Calculated properties

crystal & system & functional & remark & lower bound on the uptake rate on Cu(111) relative to that on SiO$_{2}$ at 150 °C, as log10 & lower bound on the uptake rate on Cu(111) relative to that on SiO$_{2}$ at 250 °C, as log10 & lower bound on the uptake rate on Cu(111) relative to that on SiO$_{2}$ at 350 °C, as log10 & upper limit of the common logarithm of the uptake rate on Cu(111) divided by that on SiO$_{2}$, 150 °C & upper limit of the common logarithm of the uptake rate on Cu(111) divided by that on SiO$_{2}$, 250 °C & upper limit of the common logarithm of the uptake rate on Cu(111) divided by that on SiO$_{2}$, 350 °C \\
\hline
bare Cu(111) versus amorphous SiO2 with 4.1 OH per nm² & initial uptake of tetrakis(dimethylamido)hafnium after the inhibitor benzotriazole (100 Pa; a layer with a one-molecule gap in each cell wherever it stays), precursor at 10 Pa & transition-state theory on rev-vdW-DF2//r2SCAN+rVV10 (no better than guessing on published processes) & this method missed its lab check on sticking probabilities; first steps on ideal surfaces, not a film's selectivity; one patch of a glass that a learned potential made; the limits are for a further step that takes 1 s or no time; the slab has a lower form; this approach missed its lab check on selectivity; uptake on Cu(111) may be too high; uptake on SiO2 may be too low & -22.8 & -20.2 & -18.4 & -18.8 & -15.1 & -13.0 \\